[r2SCAN, Reuss's bound at 300 K] MgTi3N4 (space group Cmmm, orthorhombic): Reuss bulk modulus at 300 K by r2SCAN = 248.7 GPa
[r2SCAN, Reuss's bound at 300 K] NaSrCu (space group P-3m1, trigonal): Reuss bulk modulus at 300 K by r2SCAN = 10.9 GPa
[r2SCAN, Reuss's bound at 300 K] PrTl2 (space group Cmmm, orthorhombic): Reuss bulk modulus at 300 K by r2SCAN = 47.1 GPa
[r2SCAN, Reuss's bound at 300 K] Ti2MoCu (space group P4/mmm, tetragonal): Reuss bulk modulus at 300 K by r2SCAN = 145.8 GPa
[r2SCAN, Reuss's bound at 300 K] VAs (space group Cmcm): Reuss bulk modulus at 300 K by r2SCAN = 97.4 GPa
[r2SCAN, Reuss's bound at 300 K] Ba2MnReO6 (space group Fm-3m, cubic): Reuss bulk modulus at 300 K by r2SCAN = 127.5 GPa
[r2SCAN, Reuss's bound at 300 K] beryllium aluminium oxide (BeAl2O4) (space group Pnma, orthorhombic): Reuss bulk modulus at 300 K by r2SCAN = 226.4 GPa [expt.: bulk modulus 242 GPa (olivine, single crystal, 300 K, isothermal, K' fixed at 4, natural sample, high-pressure X-ray diffraction)]
[r2SCAN, Reuss's bound at 300 K] Gd3Pd4 (space group R-3): Reuss bulk modulus at 300 K by r2SCAN = 90.9 GPa
[r2SCAN, Reuss's bound at 300 K] BaRh5P2 (space group Immm, orthorhombic): Reuss bulk modulus at 300 K by r2SCAN = 134.4 GPa
[r2SCAN, Reuss's bound at 300 K] BaCa2(AsO4)2 (space group R-3, rhombohedral): Reuss bulk modulus at 300 K by r2SCAN = 80.2 GPa
[r2SCAN, Reuss's bound at 300 K] Fe5GaGe2 (space group I4/mmm, tetragonal): Reuss bulk modulus at 300 K by r2SCAN = 127.9 GPa
[r2SCAN, Reuss's bound at 300 K] ZnSnAsP (space group I2_12_12_1, orthorhombic): Reuss bulk modulus at 300 K by r2SCAN = 65.8 GPa